{"formula": "NbPdGe", "sg": "P63/mmc", "xc": "rSCAN", "electronic DOS in a window of about ±0.2 eV centered on the Fermi energy [states/eV per atom]": 0.553}
{"formula": "tetragonal LuMo5", "sg": "P4/mmm", "xc": "PBEsol+SOC", "electronic DOS in a window of about ±0.2 eV centered on the Fermi energy [states/eV per atom]": 0.770}
{"formula": "Pt3Al", "sg": "Pm-3m", "case": "-0.75% uniaxial strain along [111]", "xc": "HSE06", "electronic DOS in a window of about ±0.2 eV centered on the Fermi energy [states/eV per atom]": 0.556, "mean Fermi speed [10⁵ m/s]": 4.568, "strain energy [meV atom⁻¹]": 0.694, "longitudinal stress in uniaxial tension (+) or compression (−) [GPa]": -2.211}
{"formula": "cubic Al2Li", "sg": "Fm-3m", "xc": "PBEsol", "electronic DOS in a window of about ±0.2 eV centered on the Fermi energy [states/eV per atom]": 0.371, "mean Fermi speed [10⁵ m/s]": 11.06}
{"formula": "rhombohedral CSSc2", "sg": "R-3m", "case": "on the lattice of Sc2NS", "xc": "LDA", "electronic DOS in a window of about ±0.2 eV centered on the Fermi energy [states/eV per atom]": 0.091}
{"formula": "rhombohedral CoGeNiSi3", "sg": "R3m", "case": "+1.6% uniaxial strain along [0001]", "xc": "vdW-DF2", "electronic DOS in a window of about ±0.2 eV centered on the Fermi energy [states/eV per atom]": 0.296, "strain energy [meV atom⁻¹]": 1.152, "longitudinal stress in uniaxial tension (+) or compression (−) [GPa]": 1.434}
{"formula": "tetragonal Pt2RhSn", "sg": "P4/mmm", "case": "+2.4% uniaxial strain along [110], other dimensions held", "xc": "rev-vdW-DF2", "electronic DOS in a window of about ±0.2 eV centered on the Fermi energy [states/eV per atom]": 0.649, "mean Fermi speed [10⁵ m/s]": 2.847}
{"formula": "HfTaSi", "sg": "Ima2", "xc": "LDA", "electronic DOS in a window of about ±0.2 eV centered on the Fermi energy [states/eV per atom]": 0.527, "E − E(P4/nmm) [meV atom⁻¹]": 10.30}
{"formula": "trigonal AlCTaTi", "sg": "P-3m1", "xc": "HSE12s", "electronic DOS in a window of about ±0.2 eV centered on the Fermi energy [states/eV per atom]": 0.213}
{"formula": "CaZn3Au4", "sg": "P4/mmm", "xc": "BEEF-vdW", "electronic DOS in a window of about ±0.2 eV centered on the Fermi energy [states/eV per atom]": 0.323}
{"formula": "trigonal ReS3SeV", "sg": "P3m1", "case": "on the lattice of WReS3Se", "xc": "vdW-DF2", "remark": "doubtful: the cells may be in different spin or electronic states, so their differences needn't come from the stated change", "electronic DOS in a window of about ±0.2 eV centered on the Fermi energy [states/eV per atom]": 0.907}
{"formula": "trigonal AlVW", "sg": "P3m1", "xc": "PBEsol", "electronic DOS in a window of about ±0.2 eV centered on the Fermi energy [states/eV per atom]": 0.458, "mean Fermi speed [10⁵ m/s]": 3.631, "G_Hill [GPa]": 90.22, "Young's modulus (Voigt–Reuss–Hill average) [GPa]": 236.3, "elastic modulus C11 [GPa]": 360.5, "elastic modulus C12 [GPa]": 156.8}
{"formula": "CsCl-type iron monosilicide", "case": "at 9 GPa", "xc": "TM", "electronic DOS in a window of about ±0.2 eV centered on the Fermi energy [states/eV per atom]": 0.316, "mean Fermi speed [10⁵ m/s]": 1.782}
{"formula": "HfTiAu2", "sg": "P4mm", "xc": "r2SCAN-L", "electronic DOS in a window of about ±0.2 eV centered on the Fermi energy [states/eV per atom]": 0.522, "mean Fermi speed [10⁵ m/s]": 4.341}
{"formula": "trigonal Pt2Se6Sn", "sg": "P-3m1", "case": "+0.5% biaxial strain in the (0001) plane", "xc": "r2SCAN+D3(BJ)+SOC", "electronic DOS in a window of about ±0.2 eV centered on the Fermi energy [states/eV per atom]": 0.092, "strain energy [meV atom⁻¹]": 0.592, "mean biaxial stress (tension positive) [GPa]": 0.788}
{"formula": "trigonal AuSbSn", "sg": "P3m1", "case": "at 6 GPa", "xc": "vdW-DF-cx", "electronic DOS in a window of about ±0.2 eV centered on the Fermi energy [states/eV per atom]": 0.416, "mean Fermi speed [10⁵ m/s]": 11.67}
{"formula": "orthorhombic AgIrW2", "sg": "Pmmm", "xc": "WC", "electronic DOS in a window of about ±0.2 eV centered on the Fermi energy [states/eV per atom]": 0.545, "mean Fermi speed [10⁵ m/s]": 4.611}
{"formula": "monoclinic CCa2Co2Ge2", "sg": "C2/m", "xc": "PBEsol", "electronic DOS in a window of about ±0.2 eV centered on the Fermi energy [states/eV per atom]": 0.580, "G_Hill [GPa]": 52.34, "Young's modulus (Voigt–Reuss–Hill average) [GPa]": 131.0, "VRH Poisson's ratio": 0.252, "polycrystalline longitudinal sound velocity [km/s]": 5.480, "S-wave velocity of the polycrystalline material [km/s]": 3.157}
{"formula": "tetragonal Ag2BeSnTe4", "sg": "I-42m", "xc": "r2SCAN", "electronic DOS in a window of about ±0.2 eV centered on the Fermi energy [states/eV per atom]": 0.100}
{"formula": "Sr2Fe3O5", "sg": "Cmmm", "case": "on the lattice of Sr2Cu3O5", "xc": "r2SCAN+rVV10", "electronic DOS in a window of about ±0.2 eV centered on the Fermi energy [states/eV per atom]": 0.268, "DOS spin polarization near EF [%]": -38.37, "largest single-site spin moment (m_max) [Bohr magnetons]": 3.321}
{"formula": "VPdSi", "sg": "P63mc", "case": "on the lattice of VCoSi", "xc": "vdW-DF-cx", "electronic DOS in a window of about ±0.2 eV centered on the Fermi energy [states/eV per atom]": 1.044}
{"formula": "orthorhombic AlO4W", "sg": "Cmmm", "case": "-1% biaxial strain in the (001) plane", "xc": "r2SCAN-L", "electronic DOS in a window of about ±0.2 eV centered on the Fermi energy [states/eV per atom]": 0.168, "strain energy [meV atom⁻¹]": 3.618, "mean biaxial stress (tension positive) [GPa]": -5.271}
{"formula": "Sn3Si2C3", "sg": "Fmm2", "case": "on the lattice of Ge3Si2C3", "xc": "r2SCAN", "electronic DOS in a window of about ±0.2 eV centered on the Fermi energy [states/eV per atom]": 0.073}
{"formula": "tetragonal AlGaNP", "sg": "P-4m2", "xc": "vdW-DF3-opt1", "electronic DOS in a window of about ±0.2 eV centered on the Fermi energy [states/eV per atom]": 0.086}
{"formula": "cubic AgCoGaZn", "sg": "F-43m", "xc": "AM05", "electronic DOS in a window of about ±0.2 eV centered on the Fermi energy [states/eV per atom]": 0.624, "mean Fermi speed [10⁵ m/s]": 4.947, "DOS spin polarization near EF [%]": -20.91, "largest single-site spin moment (m_max) [Bohr magnetons]": 0.463}
{"formula": "MnP-type nickel monosilicide", "case": "+2.25% uniaxial strain along [010]", "xc": "SOGGA", "electronic DOS in a window of about ±0.2 eV centered on the Fermi energy [states/eV per atom]": 0.238, "strain energy [meV atom⁻¹]": 2.234, "longitudinal stress in uniaxial tension (+) or compression (−) [GPa]": 2.728}
{"formula": "Sr2Li3Al4Si", "sg": "P-4m2", "case": "on the lattice of Sr2Zn3Al4Si", "xc": "LDA", "electronic DOS in a window of about ±0.2 eV centered on the Fermi energy [states/eV per atom]": 0.453}
{"formula": "rhombohedral Al2PSb", "sg": "R-3m", "xc": "HSE06", "electronic DOS in a window of about ±0.2 eV centered on the Fermi energy [states/eV per atom]": 0.300}
{"formula": "orthorhombic Al2CuMo3", "sg": "Amm2", "xc": "r2SCAN", "remark": "doubtful: it relaxed to a cell whose proportions differ from the given one's by over 8%", "electronic DOS in a window of about ±0.2 eV centered on the Fermi energy [states/eV per atom]": 0.733, "direction-averaged ωp [eV]": 3.398, "ρ × λ (directional average) [10⁻¹⁶ Ω m²]": 14.06}
{"formula": "trigonal CGe2Si5", "sg": "P3m1", "xc": "HSE06", "electronic DOS in a window of about ±0.2 eV centered on the Fermi energy [states/eV per atom]": 0.031}
{"formula": "cubic NbV4Zr", "sg": "F-43m", "case": "-0.5% uniaxial strain along [111]", "xc": "HSE06", "electronic DOS in a window of about ±0.2 eV centered on the Fermi energy [states/eV per atom]": 1.439, "strain energy [meV atom⁻¹]": -0.121, "longitudinal stress in uniaxial tension (+) or compression (−) [GPa]": 0.510}
{"formula": "rhombohedral GeLa2Rh3", "sg": "R-3m", "case": "-4.5% biaxial strain in the (0001) plane", "xc": "vdW-DF3-opt2", "electronic DOS in a window of about ±0.2 eV centered on the Fermi energy [states/eV per atom]": 0.621, "strain energy [meV atom⁻¹]": 54.51, "mean biaxial stress (tension positive) [GPa]": -10.79}